DFT results

| Compound | Space group | System | Functional | Remark | Result | experiment |
|---|---|---|---|---|---|---|
| Mn2SCl2 | C2/m | neutral S-on-Mn antisite, 30-atom cell | optB88-vdW | - | net spin moment of the cell 4.982 μB; largest spin moment on one atom 4.441 μB | - |
| Co4Ni | - | film, in (110) orientation,, approximately 8 Å thick, {210} in cubic notation, with iron replacing the outermost cobalt | GGA-PBEsol | - | net moment 1.71 μB per atom | - |
| NbGaF6 | Fm-3m | (001) surface, 4.5 Å film | HSE | - | calculated band gap 5.13 eV | - |
| In4Ga3N7 | No. 160 | neutral N vacancy (V_N) (site 5 of 7), 42-atom cell, chemical potentials of the pure elements | r²SCAN | - | defect formation energy 1.57 eV | - |
| BaPdRhCd | No. 31 | - | PET-OMat-S (machine-learned potential) | doubtful: the cell and its end members may not have kept one structure | energy of mixing from BaPd2Cd and BaRh2Cd in the Pmmn structure 31.49 meV/atom | - |
| paraelectric BaAl2O4 | - | - | r²SCAN | - | energy of formation -3.32 eV per atom | BaAl2O4 (P63): formation enthalpy -2327.6 kJ/mol (298 K) |
| MgVO3 | No. 63 | Ni replacing vanadium (Ni_V), 16.7% Ni doping | HSE | doubtful | calculated widest gap near the Fermi level 1.145 eV | - |
| In5P3As2 | No. 5 | (100) surface plane, 14.1 Å thick film | optB88-vdW | doubtful: it includes the strain energy of another functional's geometry | surface energy 0.84 J/m² | - |